First-principles data

chalcopyrite beryllium silicon nitride, temperature: 300, mass of: Si, mass: 12.0 | Boltzmann equation in r²SCAN, with Si's mass set to 12 | relative coherence contribution to the lattice thermal conductivity at 300 K (BTE, r2SCAN, one element's mass changed): 0.26 % | 4-phonon to total scattering rate ratio τ_4ph⁻¹/τ_tot⁻¹ for heat-carrying modes with one element's mass rescaled (phonon BTE, r2SCAN, 300 K): 4.7 % | mean free path above which phonons carry half of the heat at 300 K (Boltzmann transport equation, r²SCAN, altered mass for one element): 147.6 nm | κ_ph,a (300 K, r2SCAN BTE, modified mass for one atomic species): 273.56 W/(m·K) | phonon thermal conductivity along the b axis at T = 300 K from r²SCAN Boltzmann transport calculations with the mass of one atomic species modified: 273.56 W/(m·K) | phonon thermal conductivity in the c direction at 300 K from the BTE with r2SCAN force constants and one element assigned a different mass: 312.21 W/(m·K)
GaGe₂As [R3m], temperature: 300, mass of: Ga, mass: 27.0 | Boltzmann equation in r²SCAN+rVV10, with Ga's mass set to 27 | relative coherence contribution to the lattice thermal conductivity at 300 K (BTE, r2SCAN, one element's mass changed): 0.55 % | 4-phonon to total scattering rate ratio τ_4ph⁻¹/τ_tot⁻¹ for heat-carrying modes with one element's mass rescaled (phonon BTE, r2SCAN, 300 K): 10.9 % | mean free path above which phonons carry half of the heat at 300 K (Boltzmann transport equation, r²SCAN, altered mass for one element): 211.8 nm | κ_ph,a (300 K, r2SCAN BTE, modified mass for one atomic species): 46.16 W/(m·K) | phonon thermal conductivity along the b axis at T = 300 K from r²SCAN Boltzmann transport calculations with the mass of one atomic species modified: 46.16 W/(m·K) | phonon thermal conductivity in the c direction at 300 K from the BTE with r2SCAN force constants and one element assigned a different mass: 30.02 W/(m·K)
ZnBe₄Se₅ [I-4m2], temperature: 300, grain: 20, mass of: Zn, mass: 9.0 | Boltzmann equation in r²SCAN, with Zn's mass set to 9 | relative coherence contribution to the lattice thermal conductivity at 300 K (BTE, r2SCAN, one element's mass changed): 0.51 % | 4-phonon to total scattering rate ratio τ_4ph⁻¹/τ_tot⁻¹ for heat-carrying modes with one element's mass rescaled (phonon BTE, r2SCAN, 300 K): 7.7 % | mean free path above which phonons carry half of the heat at 300 K (Boltzmann transport equation, r²SCAN, altered mass for one element): 119.0 nm | κ_ph,a (300 K, r2SCAN BTE, modified mass for one atomic species): 62.95 W/(m·K) | phonon thermal conductivity along the b axis at T = 300 K from r²SCAN Boltzmann transport calculations with the mass of one atomic species modified: 62.95 W/(m·K) | phonon thermal conductivity in the c direction at 300 K from the BTE with r2SCAN force constants and one element assigned a different mass: 36.65 W/(m·K)
Ag2PbO2 [C2/c], temperature: 300, mass of: Ag, mass: 300.0 | Boltzmann equation in r²SCAN, with Ag's mass set to 300 | relative coherence contribution to the lattice thermal conductivity at 300 K (BTE, r2SCAN, one element's mass changed): 7.66 % | 4-phonon to total scattering rate ratio τ_4ph⁻¹/τ_tot⁻¹ for heat-carrying modes with one element's mass rescaled (phonon BTE, r2SCAN, 300 K): 23.7 % | mean free path above which phonons carry half of the heat at 300 K (Boltzmann transport equation, r²SCAN, altered mass for one element): 8.2 nm | κ_ph,a (300 K, r2SCAN BTE, modified mass for one atomic species): 2.01 W/(m·K) | phonon thermal conductivity along the b axis at T = 300 K from r²SCAN Boltzmann transport calculations with the mass of one atomic species modified: 1.14 W/(m·K) | phonon thermal conductivity in the c direction at 300 K from the BTE with r2SCAN force constants and one element assigned a different mass: 1.87 W/(m·K)
wurtzite-derived Zn₂PN₃, temperature: 300, mass of: P, mass: 65.4 | Boltzmann equation in r²SCAN, with P's mass set to 65.4 | relative coherence contribution to the lattice thermal conductivity at 300 K (BTE, r2SCAN, one element's mass changed): 0.67 % | 4-phonon to total scattering rate ratio τ_4ph⁻¹/τ_tot⁻¹ for heat-carrying modes with one element's mass rescaled (phonon BTE, r2SCAN, 300 K): 4.3 % | mean free path above which phonons carry half of the heat at 300 K (Boltzmann transport equation, r²SCAN, altered mass for one element): 279.5 nm | κ_ph,a (300 K, r2SCAN BTE, modified mass for one atomic species): 28.48 W/(m·K) | phonon thermal conductivity along the b axis at T = 300 K from r²SCAN Boltzmann transport calculations with the mass of one atomic species modified: 28.58 W/(m·K) | phonon thermal conductivity in the c direction at 300 K from the BTE with r2SCAN force constants and one element assigned a different mass: 33.54 W/(m·K)
RuBeSi [Fdd2], temperature: 300, mass of: Be, mass: 24.3 | Boltzmann equation in r²SCAN, with Be's mass set to 24.3 | relative coherence contribution to the lattice thermal conductivity at 300 K (BTE, r2SCAN, one element's mass changed): 1.29 % | 4-phonon to total scattering rate ratio τ_4ph⁻¹/τ_tot⁻¹ for heat-carrying modes with one element's mass rescaled (phonon BTE, r2SCAN, 300 K): 3.5 % | mean free path above which phonons carry half of the heat at 300 K (Boltzmann transport equation, r²SCAN, altered mass for one element): 44.0 nm | κ_ph,a (300 K, r2SCAN BTE, modified mass for one atomic species): 19.11 W/(m·K) | phonon thermal conductivity along the b axis at T = 300 K from r²SCAN Boltzmann transport calculations with the mass of one atomic species modified: 21.57 W/(m·K) | phonon thermal conductivity in the c direction at 300 K from the BTE with r2SCAN force constants and one element assigned a different mass: 16.98 W/(m·K)
chalcopyrite BeGeN₂, temperature: 300, mass of: Ge, mass: 28.1 | Boltzmann equation in r²SCAN, with Ge's mass set to 28.1 | relative coherence contribution to the lattice thermal conductivity at 300 K (BTE, r2SCAN, one element's mass changed): 0.55 % | 4-phonon to total scattering rate ratio τ_4ph⁻¹/τ_tot⁻¹ for heat-carrying modes with one element's mass rescaled (phonon BTE, r2SCAN, 300 K): 2.0 % | mean free path above which phonons carry half of the heat at 300 K (Boltzmann transport equation, r²SCAN, altered mass for one element): 175.3 nm | κ_ph,a (300 K, r2SCAN BTE, modified mass for one atomic species): 126.02 W/(m·K) | phonon thermal conductivity along the b axis at T = 300 K from r²SCAN Boltzmann transport calculations with the mass of one atomic species modified: 126.02 W/(m·K) | phonon thermal conductivity in the c direction at 300 K from the BTE with r2SCAN force constants and one element assigned a different mass: 145.53 W/(m·K)
Al4GeSiAs4 [R3m], temperature: 300, mass of: Si, mass: 69.7 | Boltzmann equation in r²SCAN, with Si's mass set to 69.7 | relative coherence contribution to the lattice thermal conductivity at 300 K (BTE, r2SCAN, one element's mass changed): 0.25 % | 4-phonon to total scattering rate ratio τ_4ph⁻¹/τ_tot⁻¹ for heat-carrying modes with one element's mass rescaled (phonon BTE, r2SCAN, 300 K): 11.6 % | mean free path above which phonons carry half of the heat at 300 K (Boltzmann transport equation, r²SCAN, altered mass for one element): 241.5 nm | κ_ph,a (300 K, r2SCAN BTE, modified mass for one atomic species): 63.24 W/(m·K) | phonon thermal conductivity along the b axis at T = 300 K from r²SCAN Boltzmann transport calculations with the mass of one atomic species modified: 63.24 W/(m·K) | phonon thermal conductivity in the c direction at 300 K from the BTE with r2SCAN force constants and one element assigned a different mass: 43.51 W/(m·K)